Computed values

Crystal, Space group, System, Theory, Result
Li₂CdO₂, "P3̄m1, No. 164", -, hybrid DFT (HSE06), magnetic moment 0.0 Bohr magnetons per atom
Nb₂NiSi₂, "P4/mbm, No. 127", "(301) surface, without spin polarization", DFT (r2SCAN), surface energy γ 2.1 J/m^2
MgIn₂GeN₄, "I4̄2m, No. 121", -, Boltzmann equation in r2SCAN+rVV10, "proportion of κ_L due to wave-like phonon tunnelling at 300 K (Boltzmann equation, r2SCAN) 0.15 %; κ_L,max/κ_L,min at 300 K (r2SCAN, BTE) 1.10; r2SCAN BTE phonon thermal conductivity κ_ph in the direction of poorest heat conduction at 300 K 60.10 W m⁻¹ K⁻¹; r2SCAN BTE mode-averaged phonon linewidth normalized by frequency at 300 K 0.37 %; isotropic average of the lattice thermal conductivity tensor at 300 K (Boltzmann transport, r2SCAN meta-GGA) 63.93 W m⁻¹ K⁻¹"
InAl₃N₄, "Cm, No. 8", -, hybrid DFT (HSE06), magnetic moment 0.0 Bohr magnetons per atom
Y₅Sc₄GaGe₃, "Cm, No. 8", -, DFT (r2SCAN), shear modulus 39 GPa; Young's modulus (Y) 99 GPa
Ga₂TeS, "P3m1, No. 156", (0001) surface, r2SCAN+rVV10, surface energy γ 0.1 J/m^2
Sc₂TiO₅, "Cmc2₁, No. 36", -, DFT (r2SCAN), E_f -3.7 eV atom⁻¹
ScCuSi, Pnma, -, "phonons alone in r2SCAN, at 300 K", mean free path of conduction electrons at 300 K with the r2SCAN meta-GGA 7.4 nm
RbSn₂Sb₂, "R3̄m, No. 166", -, r2SCAN+rVV10, hyperbolic bandwidth 0.01 eV; metric chroma (C*) 10; lightness in CIE L*a*b* colour space 70; a* 4; b* (yellowness/blueness) -9; minimum plasma energy over polarizations 1.40 eV
ScTiN₂, "C2/m, No. 12", spin-orbit: if heavy, isotropic Eliashberg theory in r2SCAN, isotropic Eliashberg T_c 1.3 K
Sc₄SeS₅, "Cm, No. 8", "temperature: 600, bands: hse06, carriers: electrons, doping: 19", "AMSET without the carriers' screening of phonons (r2SCAN's bands fitted to HSE06's, with spin-orbit coupling)", "electron mobility at 600 K (AMSET) 18 cm² V⁻¹ s⁻¹; μ_e (AMSET, 600 K, second-best axis) 21 cm² V⁻¹ s⁻¹; polar optical phonon (POP) fraction of intrinsic electron scattering at 600 K 98 %; 1/τ_POP (electrons, pure crystal, 600 K) 195.2 per ps; electron drift mobility μ computed using AMSET at a carrier density of 10¹⁹ cm⁻³ and 600 K 17 cm² V⁻¹ s⁻¹; n-type electrical conductivity from AMSET at a carrier density of 10¹⁹ cm⁻³ and T = 600 K 27 S/cm"
Pr3TiSb5, P63/mcm, -, DFT (r2SCAN), shear modulus 32 GPa; Young's modulus (Y) 83 GPa